{"compound": "CH3 adsorbed on Si-terminated IrSi(011) (axes b < a < c) precovered with 7.6 Si per nm²", "system": "1.57 nm² cell", "method": "RPBE//rev-vdW-DF2", "remark": "the same calculation in rev-vdW-DF2 missed its lab check on clean surfaces", "E_ads (negative if bound) [eV]": -2.35, "change in adsorption energy relative to the clean surface (positive = weaker binding) [eV]": -0.05}
{"compound": "SiMe3(NMe2) adsorbed on GaN(10-10), with one OH on each top Ga and one H on each top N", "system": "coverage 1.01 per nm², intact", "method": "r2SCAN+rVV10", "remark": "not checked against measurements", "adsorption energy E_ads (negative = exothermic) [eV]": -0.81}